Calculated properties

PBEsol with the coupling to phonons gives cubic InTlLi2 (space group Fm-3m) a linear specific heat coefficient of 5.03 mJ/(mol K²). PBEsol with the coupling to phonons gives hexagonal AuAgRa (space group P-6m2) a linear specific heat coefficient of 2.55 mJ/(mol K²).